Simulation summary

crystal	space group	system	functional	remark	total energy with respect to the P63mc structure (form 1) [meV atom⁻¹]
6H-SiC	P63mc	started as P63mc (form 2)	PBEsol	doubtful: it includes the strain energy of another functional's geometry	0.14